Computed values

With PBEsol, we obtain for Al4LaO12Y3 [Im-3m] (remark: doubtful: the cell and its end members may not have kept one structure) a ΔH_mix relative to LaAlO3 (Pm-3m) and YAlO3 (Pm-3m) of 2.715 meV per atom.